We ran r2SCAN meta-GGA on LaSc3Ni8 (space group P3m1) and found that its absorption of a small sphere in water (400 to 700 nm) is 14 μm²/μm³ and its absorption of a small sphere in water (700 to 1350 nm) is 3.9 μm²/μm³.
We ran r2SCAN meta-GGA on Ga2Al3 (space group R-3m) and found that its absorption of a small sphere in water (400 to 700 nm) is 1.9 μm²/μm³ and its absorption of a small sphere in water (700 to 1350 nm) is 0.65 μm²/μm³.
We ran r2SCAN+U on Fe3 Li2 O8 Pt1 (space group R$\bar{3}$m, No. 166) and found that its absorption of a small sphere in water (400 to 700 nm) is 5.3 μm²/μm³ and its absorption of a small sphere in water (700 to 1350 nm) is 4.1 μm²/μm³.
When Mg2 Pd3 Ti1 (space group P4/mmm, No. 123) is calculated with r2SCAN meta-GGA, the absorption of a small sphere in water (400 to 700 nm) is 22 μm²/μm³ and the absorption of a small sphere in water (700 to 1350 nm) is 6.1 μm²/μm³.
When Ga2 In1 Pd2 Sr1 (space group P$\bar{3}$m1, No. 164) is calculated with r2SCAN meta-GGA, the absorption of a small sphere in water (400 to 700 nm) is 27 μm²/μm³ and the absorption of a small sphere in water (700 to 1350 nm) is 3.2 μm²/μm³.
When La3Mg (space group C2/m) is calculated with r2SCAN meta-GGA, the absorption of a small sphere in water (400 to 700 nm) is 16 μm²/μm³ and the absorption of a small sphere in water (700 to 1350 nm) is 3.4 μm²/μm³.
We ran r2SCAN meta-GGA on NiGa4 (space group Im-3m) and found that its absorption of a small sphere in water (400 to 700 nm) is 16 μm²/μm³ and its absorption of a small sphere in water (700 to 1350 nm) is 2.3 μm²/μm³.
When Ca2 Ru1 Zn3 (space group R$\bar{3}$m, No. 166) is calculated with r2SCAN meta-GGA, the absorption of a small sphere in water (400 to 700 nm) is 16 μm²/μm³ and the absorption of a small sphere in water (700 to 1350 nm) is 5.0 μm²/μm³.
When Al4 Au3 Ca2 In1 (space group P$\bar{4}$m2, No. 115) is calculated with r2SCAN meta-GGA, the absorption of a small sphere in water (400 to 700 nm) is 22 μm²/μm³ and the absorption of a small sphere in water (700 to 1350 nm) is 5.7 μm²/μm³.
When Ga1 S3 Te4 Y8 (space group R$\bar{3}$m, No. 166) is calculated with r2SCAN+rVV10, the absorption of a small sphere in water (400 to 700 nm) is 23 μm²/μm³ and the absorption of a small sphere in water (700 to 1350 nm) is 10 μm²/μm³.
We ran r2SCAN meta-GGA on Au6 Pd5 Pt1 (space group Immm, No. 71) and found that its absorption of a small sphere in water (400 to 700 nm) is 20 μm²/μm³ and its absorption of a small sphere in water (700 to 1350 nm) is 4.8 μm²/μm³.
When Hf2 Mg1 Zr3 (space group P4/mmm, No. 123) is calculated with r2SCAN meta-GGA, the absorption of a small sphere in water (400 to 700 nm) is 16 μm²/μm³ and the absorption of a small sphere in water (700 to 1350 nm) is 4.6 μm²/μm³.